DFT results

We ran TM on orthorhombic TaAsSe in Pbcm and found that its mean density of states in a window of roughly ±0.4 eV centred on EF is 0.496 states/eV per atom.

When cubic Ca3AlO in Pm-3m ([110] axis strained uniaxially by +1%) is calculated with r2SCAN meta-GGA (remark: doubtful: the k-mesh, or the interpolation on it, may be too coarse; without LO-TO splitting), the highest optical phonon frequency at Γ is 296 1/cm.